First-principles data

Formula	Case	Theory	Mg partial atomic charge (Hirshfeld) [e]	Least positive Hirshfeld charge on one cyclopentadienyl ligand [e]	Most positive Hirshfeld charge on one cyclopentadienyl ligand [e]	q_Hirsh(H₂O) [e]
gaseous MgCp2(OH2)	name: aquabis(cyclopentadienyl)magnesium	ωB97X-D3(BJ)	0.48	-0.33	-0.32	0.17